First-principles data

Crystal; Method; Remark; Migration barrier of the S_Ru–V_Ru complex in the [1-210] direction [eV]; Migration barrier of the S_Ru–V_Ru complex in the [10-1-2] direction [eV]; Diffusion barrier of the S interstitial or interstitialcy along [1-210] [eV]; Diffusion barrier of the S interstitial or interstitialcy along [10-1-2] [eV]
sulfur diffusion along the (10-11)[1-210] symmetric tilt grain boundary in hexagonal close-packed ruthenium; DFT-r2SCAN; this method missed its lab check; 2.00; 2.70; 1.10; 2.67